Formula & Symmetry & Case & Method & Remark & Total spin moment m$_s$ of the cell [Bohr magnetons] & Highest spin moment of any atom [Bohr magnetons] \\
\hline
MnTi$_2$SnO$_6$ (manganese titanium tin oxide) & R3, #146 & neutral manganese monovacancy (VMn), 40-atom cell & DFT (PBEsol) & - & 15 & 4.389 \\
NiO & R-3m & neutral H interstitial, 28-atom cell & DFT (PBE) & doubtful: the moment doesn't fit the electron count, so bands are partly filled on this k-mesh & 0.558 & 1.333 \\
ordered Hf$_{0.5}$Zr$_{0.5}$O$_2$ & P$\bar{4}$m2, #115 & neutral hafnium monovacancy (VHf), 24-atom cell & r2SCAN meta-GGA & - & 4 & 0.647 \\
Sc4InGaN6 & C2/m & neutral Sc vacancy (site 1 of 2), 24-atom cell & DFT (PBE) & doubtful & 0.053 & 0.029 \\